{"formula": "delta-hafnium(III) nitride(1 1 0) slab", "case": "film thickness 4.8 Å", "xc": "GGA-PBE", "remark": "doubtful: it includes the strain energy of another functional's geometry", "E_surf [J/m^2]": 2.86}